First-principles data

HSE06 predicts that a neutral O self-interstitial (Oᵢ) in bismuth vanadate (BiVO₄) (space group Pnna) (cell size N_atoms = 48) has a calculated widest gap near the Fermi level of 2.831 eV and a calculated gap between filled and empty levels of 2.831 eV.

r2SCAN+D3(BJ) gives a Br atom occupying a Se lattice site (Br_Se) (site 2 of 6) in HfSe₆Te₂Zr₃ (space group P3m1) (1/18 substitution) a density of states within about 0.4 eV of the Fermi level of 0.246 states/eV per atom.

MACE-MPA-0 (machine-learned potential) gives the calcium vanadium boride CaV₂B₆ (space group Immm) a formation energy of -0.55 eV/atom.

BEEF-vdW predicts that a neutral In self-interstitial (Inᵢ) in lanthanum indium carbide La₆In₂C (space group Fm3̄m) (cell size N_atoms = 36) has a density of states within about 0.4 eV of the Fermi level of 1.064 states/eV per atom.

r2SCAN+rVV10 predicts that the neutral N interstitial (Nᵢ) in Zr-Mn-Pt compound Zr₂MnPt₉ (space group P4/mmm) (cell size N_atoms = 24) has a density of states within about 0.4 eV of the Fermi level of 0.388 states/eV per atom, a spin polarisation near the Fermi level of 0.20 % and a net spin moment of the cell of 9.101 μB.

PBEsol predicts that a Br atom occupying a F lattice site (Br_F) (2-fold site) in sodium silver thallium fluoride NaAgTl₂F₆ (space group R3) (1/18 substitution) has a substitution energy of 1.58 eV.

HSE03 gives the (110) surface of TiNb2Mo3 (space group P4/mmm) (4.5 Å film) a calculated band gap of 0.00 eV.

mBEEF predicts that a neutral Hf-on-Sc antisite defect (Hf_Sc) in scandium hafnium nitride Sc₃Hf₅N₈ (space group R3̄m) (cell size N_atoms = 32) has a density of states within about 0.4 eV of the Fermi level of 0.262 states/eV per atom.